Calculated properties

According to rev-vdW-DF2, SiHCl₃ adsorbed on the Si-terminated (10-12) face of NbSi₂ after preadsorption of 3.9 N(CH₃)₂ species per nm² (1.53 nm² cell) has an intramolecular Cl–Si bond length of the adsorbed species of 2.05 Å and an intramolecular Si–H bond length of the adsorbed species of 1.48 Å.